Calculations on Fe$_{4}$Se$_{3}$Te (space group Pmm2) (biaxial ε$_{∥}$ = +1%, (001) plane) with GGA-PBEsol yield a longest Fe bond length in the first coordination shell of 2.592 Å and an out-of-plane strain ε$_{⊥}$ for the (001) orientation of -0.746 %.